With transition-state theory on RPBE with r2SCAN+rVV10's prefactor, we obtain for a lone Pt atom adsorbed on Cu(111) with both in-plane lattice constants expanded by 3% (remark: not checked against measurements; only a scale, as the barrier is under 3 kT) a hopping rate per path in the easiest direction at 25 °C of 2.6e+11 s⁻¹, a hopping rate per path in the easiest direction at 100 °C of 3.9e+11 s⁻¹, a hopping rate per path in the easiest direction at 250 °C of 6.3e+11 s⁻¹ and a hopping rate per path in the easiest direction at 400 °C of 8.2e+11 s⁻¹.

Calculations on N on O's site next to a vacancy of Zn in wurtzite ZnO (P63mc) (net spin 0 μB at charge +3 and 1 μB at charge +2, in a metastable form at charge +2) with HSE06 + one-dimensional multiphonon theory (remark: it has rearranged away from the named sites; the same atoms are lower as another defect; one charge is never the lowest (negative U); from an extrapolated curve; such values missed their lab check badly, and real capture can be far faster) yield an electron capture cross-section σ_n at room temperature via direct multiphonon emission, defect charge q = +3 before capture of 1.7e-14 cm², an electron capture cross-section σ_n at 150 K via direct multiphonon emission, defect charge q = +3 before capture of 3.6e-14 cm², an electron capture cross-section σ_n at 450 K via direct multiphonon emission, defect charge q = +3 before capture of 1.1e-14 cm², an electron trapping coefficient at room temperature via direct multiphonon emission, trap charge state +3 prior to capture of 4e-07 cm³/s and a thermal activation energy of σ_n near 300 K, electron capture at q = +3 of -0.03 eV.

Calculations on W at the Hf site near the interface of a-HfO₂ on ML WSe₂ (a-HfO₂ side, 1.8 Å from interface 1, site with 5 O nearest neighbors) with HSE06+D3(BJ) (remark: one site in one model; includes a wider rearrangement of the stack; not converged with the cell's size; this method missed its lab check) yield a U_eff = E(q+1) + E(q−1) − 2E(q) at q = 0 of 0.42 eV and a U_eff = E(q+1) + E(q−1) − 2E(q) at q = -1 of -0.07 eV.

Calculations on an O atom (in a molecule with no bond to the surface; bonded to C; accepting an H bond from O) of intact adsorbed EtCOOH on (101) surface of α-cristobalite SiO₂ bearing 2.4 trimethylsiloxy and 2.4 OH groups per square nanometer (coverage = 0.61/nm2) with PBEsol ΔSCF on r2SCAN+rVV10 geometries (remark: not checked against measurements; one of several forms of this termination; at best metastable, as a reacted form is lower) yield a ΔE_B(O 1s) relative to gaseous CH3CH2COOH, O bonded to C of -1.10 eV.

Calculations on the band of the umbrella of CH3 bonded to N (mixed with the antisymmetric deformation of CH3 bonded to N; 7 modes per cell) at the reacting site after the step Hf(NMe2)4 → Hf(NMe2)3* + NMe2* on bare (101̄0) facet of GaN (A_cell = 1.0 nm²) with GGA-PBEsol (remark: not checked against measurements; the product may have lower forms) yield an infrared intensity I_⊥ (per cell, field perpendicular to the surface plane) of 1.6 km/mol.

Calculations on a defect pair of a F substitutional on O and a N substitutional on O (F_O–N_O) in hafnium zirconate (Pc) (polar orthorhombic phase, Hf and Zr in alternate (001) planes, charge +1, spin 1/2, on the O site with 1 Hf and 2 Zr at a mean 2.11 Å and the O site with 2 Hf and 1 Zr at a mean 2.11 Å, about C1 symmetry, nucleus: Hf with 1 N at 2.11 Å and 6 O at 2.12 to 2.23 Å, 2.11 Å from the atom with the most spin) with DD-PBE0 on HSE06 geometries (remark: this charge is never the stable one) yield a local spin population from Voronoi analysis of -0.002 electrons.

Calculations on an Si atom replacing Mo at the coincident-lattice interface between tetragonal MoSi₂(110) and the O-terminated (0001) face of α-quartz SiO₂ (SiO₂ strained 4.4% and 4% to fit a 9:7 surface-cell match at 19°, antisite density one per 1.59 nm²) with r²SCAN (remark: not checked against measurements; an idealized interface, with no sites tried inside the SiO2; the partner has distorted) yield a lowest segregation energy, referenced to a substitutional site in bulk MoSi₂ (negative values favour segregation) of -6.26 eV.

Calculations on a surface O atom (bonded to Ta, and to Ta of the adsorbate; 0.8 Å below the adsorbate-free surface's top heavy atom) beside the adsorbed product of the step O-H* + O-Ta(NtBu)(NEt2)2* → (O)2Ta(NtBu)(NEt2)* + HNEt2 (earlier: Ta(NtBu)(NEt2)3 binds at O-H and loses NEt2 as HNEt2) on amorphous Ta₂O₅ with 4.7 OH groups/nm² (coverage = 0.79/nm2) with r2SCAN on r2SCAN+rVV10 geometries (remark: one small patch, and a learned potential made the glass; the surface is metastable, as it has a lower form; the product may have lower forms) yield a ground-state QTAIM charge of O of -1.19 e and a net Bader charge of the core-ionized oxygen atom, core-hole charge included of -0.71 e.

Calculations on an O atom (bonded to 3 In and 1 Zn; 3.52 Å from the defect) at interstitial H (charge -1; as a hydroxyl; nearest metals In at 2.4 Å, Zn at 2.5 Å, Zn at 2.5 Å, In at 2.6 Å and Zn at 3.4 Å) in amorphous In-Zn mixed oxide with a molar In-to-Zn ratio of 1:2 with r²SCAN (remark: such values missed their lab check; a learned potential made the glass; it may ionize in a larger cell; metals trap two of the electrons, and in HSE06 such forms are almost never as stable as charge +1) yield a ¹⁷O NMR quadrupolar coupling parameter C_Q of -2.63 MHz and an electric field gradient asymmetry parameter of 0.88.

With PBEsol on r2SCAN+rVV10 geometries, we obtain for a shorted FeCAP made of (111)-oriented Pca21 Hf₀.₅Zr₀.₅O₂ and Ru(0001) electrodes (6 cation planes thick, ordered alloy, hcp Ru strained to the oxide's in-plane lattice, abrupt single-domain model, P relative to fluorite (cubic), top Ru electrode with its interface plane replaced by Al, P away from the top interface) (remark: not checked against measurements) a ΔSBH_n (top interface, relative to unmodified) of -0.62 eV.

Calculations on a Co substitutional on Hf (Co_Hf) in hafnium orthosilicate (I4₁/amd) (charge +1, spin 3, about C1 symmetry, nucleus: Co with 5 O at 1.93 to 2.13 Å, part of the defect and with the most spin) with DD-PBE0 on HSE06 geometries (remark: a lower, rearranged state exists; the ground state is unsure) yield a local spin population from Voronoi analysis of 3.254 electrons.

With r2SCAN+rVV10//rev-vdW-DF2, we obtain for the surface reaction Al(CH₃)₂F_ads → Al(CH₃)₂_ads + F_ads on RuAl(110), Al/Ru termination (remark: this method puts whole depositions too far uphill; the slab's lower magnetic state isn't used) a reaction energy E_rxn, non-interacting separate adsorbates of 0.60 eV.

With optB88-vdW//rev-vdW-DF2, we obtain for CH₃NC(CH₃)NCH₂ on η2-CuAl(001), Al/Cu termination, axes chosen so that b < c < a (remark: the same calculation in rev-vdW-DF2 missed its lab check on binding energies) an adsorption free energy in the harmonic approximation at 200 °C and 10 Pa of -2.23 eV, an adsorption free energy in the harmonic approximation at 300 °C and 10 Pa of -1.91 eV and an adsorption free energy in the harmonic approximation at 400 °C and 10 Pa of -1.60 eV.

With r²SCAN, we obtain for a defect pair of a Ca substitutional on Y and the O vacancy (Ca_Y–V_O) in cubic yttrium(III) oxide (charge +1, on the Y site with 6 O at 2.28 Å, atom: Y with 5 O at 2.16 to 2.28 Å, 2.5 Å from the defect) an Y Bader charge q (ground state) of 2.13 e and a Δq_Bader(Y) relative to the pristine bulk of -0.07 e.

Calculations on an O atom (bonded to 2 Ga and 1 Zn; 3.15 Å from the defect) at an O vacancy (charge 0; the missing O was bonded to 2 Ga and 1 Zn; nearest metals Ga at 1.5 Å, Ga at 1.7 Å, Zn at 2.5 Å, Ga at 3.5 Å and Ga at 3.8 Å) in amorphous Ga-Zn mixed oxide with a molar Ga-to-Zn ratio of 1:1 with r²SCAN (remark: such values missed their lab check; a learned potential made the glass) yield a ¹⁷O NMR quadrupolar coupling parameter C_Q of 6.29 MHz and an electric field gradient asymmetry parameter of 0.35.

With HSE, we obtain for a defect pair of a Mg substitutional on Hf and a Si substitutional on Hf (Mg_Hf–Si_Hf) in monoclinic hafnium dioxide (most favourable atomic arrangement for each defect charge) (remark: not checked against measurements) a lowest eigenvalue of the elastic dipole tensor in charge state -2, with the Fermi level at the VBM (positive for lattice expansion) of -9.3 eV, an elastic dipole P_mid (intermediate eigenvalue, positive for outward expansion of the crystal), charge -2, E_F = VBM of 0.8 eV and a largest eigenvalue of the defect force-dipole tensor at charge -2, with the Fermi level at the valence band edge (positive when the defect expands the lattice) of 7.8 eV.

Calculations on Al(C₂H₅)₂Cl adsorbed on the Al-terminated NiAl(100) surface with RPBE//rev-vdW-DF2 (remark: the same calculation in rev-vdW-DF2 missed its lab check on binding energies; some starts fell apart, so it may be short-lived) yield an adsorption free energy in the harmonic approximation at 200 °C and 10 Pa of 0.39 eV, an adsorption free energy in the harmonic approximation at 300 °C and 10 Pa of 0.67 eV and an adsorption free energy in the harmonic approximation at 400 °C and 10 Pa of 0.94 eV.

With ωB97X-D3(BJ), we obtain for the reaction of Si(OCH₃)₃(OH) with H₂O to form Si(OCH₃)₂(OH)₂ and CH₃OH in the gas phase a d(Si–O) of the new bond in the first product of 1.64 angstrom, a MBO(Si–O) for the new bond in the first product of 1.26, a Si Hirshfeld charge (first product) of 0.56 e, a length of the newly formed H–O bond in the second product of 0.96 angstrom and a H-O Mayer BO (bond formed, product 2) of 0.98.

Calculations on I_Se in free-standing monolayer InSe with rev-vdW-DF2 (remark: such values missed their lab check) yield a charge-state transition level (+/-) referenced to the VBM of 1.44 eV, a charge-state transition level (+/-) under the CBM of 0.02 eV and an ε(+1/-1) vs. vacuum of -4.72 eV.

With r²SCAN, we obtain for a defect pair of a F substitutional on O and a Si substitutional on Ge (F_O–Si_Ge) in argutite (germanium oxide) (net charge +1 e) (remark: such values missed their lab check) an initial-state contribution to the O 1s XPS binding-energy shift from the pristine crystal, averaged over 4 atoms 1.9 Å from the defect centre of 0.34 eV, an O 1s XPS binding energy shift from the pristine host (initial-state approximation, one atom 2.7 Å away from the defect center) of 0.55 eV, an initial-state contribution to the Ge 2p XPS binding-energy shift from the pristine crystal, averaged over 2 atoms 2.8 Å from the defect centre of 0.69 eV, an initial-state contribution to the Ge 2p XPS binding-energy shift from the pristine crystal, averaged over 2 atoms 2.9 Å from the defect centre of 0.38 eV, an initial-state contribution to the O 1s XPS binding-energy shift from the pristine crystal, averaged over 2 atoms 3.1 Å from the defect centre of 0.43 eV and an initial-state contribution to the O 1s XPS binding-energy shift from the pristine crystal, averaged over 4 atoms 3.3 Å from the defect centre of 0.42 eV.

Calculations on the homogeneous gas reaction in which Si(CH₃)₃(OCH₃) and Al(CH₃)₃ swap ligands to yield Si(CH₃)₄ and Al(CH₃O)(CH₃)₂ with ωB97M-V//ωB97X-D3(BJ) yield an Eckart-barrier tunneling enhancement factor at the highest saddle point at 100 °C of 1, an Eckart-barrier tunneling enhancement factor at the highest saddle point at 200 °C of 1, an Eckart-barrier tunneling enhancement factor at the highest saddle point at 300 °C of 1 and an Eckart-barrier tunneling enhancement factor at the highest saddle point at 400 °C of 1.

With harmonic transition-state theory on rev-vdW-DF2, we obtain for Rh(CH₂CHCH₂)(CO)₂_ads → Rh(CH₂CHCH₂)(CO)_ads + CO_ads on the Al/Rh-terminated (110) face of RhAl (areal density of preadsorbed Rh = 15.8 nm⁻²) (lateral cell area: 1.01 nm²) (remark: this method missed its lab check on clean surfaces' barriers; may be too fast, as any rise to the separated fragments isn't counted) a reactive sticking coefficient at 300 °C (log10) of 0.0.

With ωB97M-V/C-PCM//B3LYP-D4, we obtain for Ge-Si bond breaking by HF(aq) in SiGe modeled as a Ge(SiH₃)(OH)₂-SiH₃ cluster (associative pathway, 6 additional explicit waters, etchant concentration 1 mol/L) (remark: this method missed its lab check) a G(reactant complex) − G(separated reactants) at 25 °C of 13.3 kJ/mol, a ΔG_TS1 relative to the sum of the isolated reactants (Ge–F bond making, T = 25 °C) of 54.5 kJ/mol, a G(first intermediate, adduct) − G(separated reactants) at 25 °C of 45.7 kJ/mol, a G_rel(TS2) at 25 °C (Ge–Si bond rupture, isolated reactants = 0) of 147.7 kJ/mol, a relative free energy of the bond-cleaved second intermediate bearing a new group on its center (25 °C, sum of isolated reactants set to zero) of 145.1 kJ/mol and a free energy of the third transition state (2 hydrogen transfers) relative to the isolated reactants at 25 °C of 148.9 kJ/mol.

Calculations on an In atom (bonded to 5 O; 3.62 Å from the defect) at an O vacancy (charge +2; the missing O was bonded to 1 In and 2 Ga; nearest metals Ga at 2.1 Å, In at 2.2 Å, Ga at 2.6 Å, Ga at 2.8 Å and In at 3.6 Å) in amorphous In-Ga oxide (In:Ga = 2:1) with r²SCAN (remark: not checked against measurements; a learned potential made the glass; includes a lasting rearrangement of the glass; without the cell's charged background, about 0.2 eV higher per unit of positive charge; with the core hole its sign may differ) yield an initial-state In 1s core-level shift (CLS) from the mean In binding energy in the defect-free film of -0.50 eV and an In 1s BE shift (initial state only, same atom, defective minus pristine) of -0.07 eV.

With r2SCAN molecular dynamics, we obtain for the recoil ejection of Mo from the surface of initially bare Mo(110), then modified (added H: 10.7 per nm²) (kick along the outward normal to the Mo atom, which has 10 Mo-Mo and 3 Mo-H bonds to the surface and lies 1.06 Å below the highest atom, 0.84 nm² cell at 0 K, one trajectory after a recoil of 8.651 eV) an E_kin,⊥ of the Mo atom at 13.95 fs of 7.35 eV, an E_kin,⊥ of the Mo atom at 27.15 fs of 6.10 eV, an E_kin,⊥ of the Mo atom at 42.55 fs of 4.85 eV, an E_kin,⊥ of the Mo atom at 57.95 fs of 3.72 eV, an E_kin,⊥ of the Mo atom at 77.75 fs of 2.55 eV and an E_kin,⊥ of the Mo atom at 104.15 fs of 1.55 eV.

With r2SCAN-D4//ωB97X-D3(BJ) (ωB97X-V for some structures), we obtain for the reactant complex of the gas-phase oxidative addition Ru(PhEt) + SiHCl3 → RuH(SiCl3)(PhEt) (triplet; PhEt: ethylbenzene) (remark: not checked against measurements) an enthalpy relative to the separated reactants at 298 K of -18.0 kJ/mol.

Calculations on the reaction Cu(P(CH3)3)(Cp)* → Cu(P(CH3)3)* + (Cp)* on Al-terminated θ-CuAl2(001) precovered with 16.4 H per nm² (lateral cell area: 1.83 nm²) with harmonic transition-state theory on rev-vdW-DF2 (remark: this method missed its lab check on clean surfaces' barriers; the saddle has no imaginary mode on a rigid slab; the surface itself rearranges; may include a further rebuilding of the surface; any barrier to entering the layer is left out; may be too fast, as any rise to the separated fragments isn't counted) yield a log10(reaction probability per collision from the gas) at 300 °C, site blocking by the layer ignored of -0.2.

Calculations on [VF₅(OH)]²⁻(aq) (octahedral, spin multiplicity 2) with B3LYP-D4/C-PCM with no outer waters yield a minimum V–F bond length of 1.838 angstrom, a longest V–F bond distance of 1.930 angstrom and a r(V-OH) of 1.874 angstrom.

Calculations on an O atom (bonded to 4 In; 3.38 Å from the defect) at interstitial H (charge +1; as a hydroxyl; nearest metals Zn at 2.5 Å, In at 2.5 Å, Ga at 2.7 Å, In at 2.7 Å and In at 2.9 Å) in amorphous In-Ga-Zn-O (In:Ga:Zn = 2:1:1) with LAK on r2SCAN geometries (remark: such values missed their lab check; a learned potential made the glass; includes a lasting rearrangement of the glass) yield a ¹⁷O NMR quadrupolar coupling parameter C_Q of -2.20 MHz.

Calculations on polar orthorhombic (Pca21) Hf₀.₅Zr₀.₅O₂ with Ba on 3.12% of the cation sites and compensating vacancies on 1.56% of the O sites (coherent with the (001) plane of the polar phase at +3% biaxial strain, in its own most stable orientation, one SQS supercell (Zr₁₆Hf₁₅BaO₆₃)) with HSE06 on r2SCAN+rVV10 geometries (remark: not checked against measurements) yield a HOMO energy relative to the polar Pca2_1 film, anion-aligned of -0.15 eV and a conduction band minimum relative to that of the polar Pca21 film (aligned at the anions) of 0.15 eV.

With PBE0-D3(BJ)/SMD//B3LYP-D4, we obtain for aqueous-phase scission of the tantalum–oxygen bond in TaO(OH)₂-OTaO(OH)₂ (a molecular model for Ta₂O₅) by the HF₂⁻ ion (4 additional explicit water molecules, 1 M etchant, pathway in which the metal first binds the incoming group) (remark: this method missed its lab check; includes the metal's uptake of water; the metal may hold too few waters; forms with a further bridge, which can be much lower, were left out) a G(reactant complex) − G(separated reactants) at 25 °C of -76.2 kJ/mol, a ΔG_TS1 relative to the sum of the isolated reactants (Ta–F bond making, T = 25 °C) of -48.8 kJ/mol, a relative Gibbs energy of intermediate 1 (bond intact, new group other than H2O on the metal center, 25 °C, separated reactants = 0) of -105.7 kJ/mol, a G_rel of intermediate 2 after coordination of a new non-water ligand to the metal and before bond cleavage (25 °C, reference: separated reactants) of -129.9 kJ/mol, a free energy of the third transition state (2 hydrogen transfers) relative to the isolated reactants at 25 °C of -87.0 kJ/mol and an IM3 free energy (ΔG) measured from the separate reactants at 25 °C with a new group other than water attached to the metal before bond cleavage of -105.2 kJ/mol.

With harmonic transition-state theory on r2SCAN+rVV10//rev-vdW-DF2, we obtain for the reaction Rh(EtCp)(cod)* → Rh(cyclo[CCH2CH2CHCHCH2CH2CH])(EtCp)* + H* on Rh(211) precovered with 7.9 NH per nm² (1.78 nm² cell, cod: 1,5-cyclooctadiene) (remark: the same calculation in rev-vdW-DF2 missed its lab check on clean surfaces' barriers; the slab's lower magnetic state isn't used; may be too fast, as any rise to the separated fragments isn't counted) a log10 of the forward rate constant in s⁻¹ at 200 °C of 7.9, a log10 of the forward rate constant in s⁻¹ at 300 °C of 8.7 and a log10 of the forward rate constant in s⁻¹ at 400 °C of 9.3.